DFT results

crystal & space group & system & method & remark & result \\
\hline
PdPt2Sb2 & R-3m & +2% uniaxial strain along [1-100] & DFT-PBEsol & - & density of states N(E) averaged over approximately E_F ± 0.2 eV 0.368 states/eV per atom; ΔE vs. the undeformed cell 1.422 meV atom⁻¹; uniaxial stress (tension positive) 1.175 GPa \\
As2Ga4InP3 & R3m, No. 160 & - & DFT-r2SCAN & - & atomic volume 22 Å^3/atom \\
ScTiAuGa & P4mm & - & vdW-DF & - & density of states N(E) averaged over approximately E_F ± 0.2 eV 1.013 states/eV per atom; avg. Fermi velocity v_F 2.597 10⁵ m/s \\
LaPdSn2Si (lanthanum palladium tin silicide) & I4mm, No. 107 & - & DFT (LDA) & - & density of states N(E) averaged over approximately E_F ± 0.2 eV 0.270 states/eV per atom \\
As4GaIn4P & Imm2, No. 44 & - & DFT-r2SCAN & doubtful: the gap is so narrow that the bands may be inverted & conduction-band effective mass 0.02 m₀ \\
Ca5TeSe4 & Immm & - & DFT-r2SCAN & doubtful & conduction-band effective mass 0.40 m₀ \\
TiO3 & P63/mmc & - & PBEsol+SOC & - & density of states N(E) averaged over approximately E_F ± 0.2 eV 0.285 states/eV per atom \\
GeHfO8Sn2 & C2/m, No. 12 & - & DFT-PBEsol & - & conduction-band effective mass 0.28 m₀ \\
Y3Sc2InN6 & C2/m & +2.4% uniaxial strain along [010] & MACE-MPA-0+D3(BJ) (machine-learned potential) & - & ΔE vs. the undeformed cell 6.794 meV atom⁻¹; uniaxial stress (tension positive) 6.563 GPa \\
Ba3SnTe4 (barium tin telluride) & Pm-3m, No. 221 & - & DFT (LDA) & - & n_e − n_o 0.000 \\
SrBaSSe & R3m & - & AM05 & - & atomic volume 31 Å^3/atom \\
wurtzite GeSi & - & -2.4% biaxial strain in the (0001) plane & PBEsol on HSE06 bands+SOC & - & electron mobility μ_e normal to the strain plane at room temperature 636.0 cm²/Vs \\